* Sc3Fe7Ga2 (C2/m), neutral Sc vacancy (20-fold site), 36-atom cell, from the pure elements: DFT (PBEsol) formation energy 3.63 eV
* ZnCr2Te4 (No. 227), neutral vacant Cr site (Va_Cr), supercell size: 28 atoms, reference: pure elements: r2SCAN+rVV10 (remark: doubtful: it includes the strain energy of another functional's geometry) formation energy 2.70 eV
* Cd3Hg2Se5 (No. 8), neutral interstitial Se (Se_i), supercell size: 30 atoms, reference: pure elements: optB88-vdW (remark: doubtful: it includes the strain energy of another functional's geometry) formation energy 1.56 eV
* KRhTe2 (No. 166), neutral O interstitial defect (O_i), supercell size: 28 atoms, reference: pure elements: DFT (r2SCAN) formation energy -1.86 eV
* CaIn2Ga2 (No. 139), neutral interstitial Ca (Ca_i), supercell size: 25 atoms, reference: pure elements: DFT (r2SCAN) formation energy 1.61 eV
* TaNbC2 (P-1), neutral C vacancy (site 3 of 5), 32-atom cell, from the pure elements: hybrid DFT (HSE06) (remark: doubtful: it includes the strain energy of another functional's geometry) formation energy 0.57 eV
* MgPd3O6 (No. 65), neutral vacant O site (Va_O) (3-fold site), supercell size: 40 atoms, reference: pure elements: hybrid DFT (HSE06) (remark: doubtful: it includes the strain energy of another functional's geometry) formation energy 2.00 eV
* Ge7SiC4 (No. 156), neutral Si-on-Ge antisite defect (Si_Ge) (site 3 of 7), supercell size: 36 atoms, reference: pure elements: hybrid DFT (HSE06) (remark: doubtful: it includes the strain energy of another functional's geometry) formation energy -0.59 eV
* Au2AgCuIn2 (No. 115), neutral Au-on-Ag antisite defect (Au_Ag), supercell size: 24 atoms, reference: pure elements: r2SCAN+SOC (remark: doubtful: it includes the strain energy of another functional's geometry) formation energy -0.19 eV
* Sc3Ni4P4 (No. 12), neutral Ni-on-Sc antisite defect (Ni_Sc) (6-fold site), supercell size: 33 atoms, reference: pure elements: MACE-MPA-0 (machine-learned potential) formation energy 3.49 eV
* URhGa (No. 189), neutral interstitial U (U_i), supercell size: 27 atoms, reference: pure elements: DFT (PBEsol) formation energy 2.23 eV
* Sc4As3Se (No. 65), neutral vacant As site (Va_As) (site 2 of 2), supercell size: 32 atoms, reference: pure elements: r2SCAN+D3(BJ)-ATM (remark: doubtful: it includes the strain energy of another functional's geometry) formation energy 3.95 eV
* AgTlSnF6 (No. 149), neutral Li interstitial defect (Li_i), supercell size: 27 atoms, reference: pure elements: hybrid DFT (HSE06) (remark: doubtful: it includes the strain energy of another functional's geometry) formation energy -1.50 eV
* NbPd14Au (P4/mmm), neutral Nb-on-Pd antisite (site 2 of 5), 32-atom cell, from the pure elements: DFT (r2SCAN) formation energy -1.28 eV
* Mg5Pt4Zn4 (P-1), neutral Pt vacancy, 26-atom cell, from the pure elements: AM05 (remark: doubtful: it includes the strain energy of another functional's geometry) formation energy 1.86 eV
* LaIrCoSi2 (No. 119), neutral vacant Si site (Va_Si), supercell size: 25 atoms, reference: pure elements: r2SCAN-L (remark: doubtful: it includes the strain energy of another functional's geometry) formation energy 2.99 eV